Simulation summary

At the DFT (r2SCAN) level, monoclinic Tb2Fe17C (C2/m, #12) (remark: 4f moments left out) shows a total magnetic moment per atom of 2.11 μB/atom. According to PBE0, Cs4Mg3Br4Cl6 (Cmce) has a total magnetic moment per atom of 0.00 μB/atom. According to DFT (r2SCAN), T2 phase W5SiB2 has a total magnetic moment per atom of 0.00 μB/atom. At the DFT (r2SCAN) level, tetragonal BaFe2As2 (I4/mmm, #139) shows a total magnetic moment per atom of 0.00 μB/atom.